Computed values

Compound  Symmetry  Theory  Volume [Å³/atom]
Rh2MnAl  P4/mmm  HISS  13.7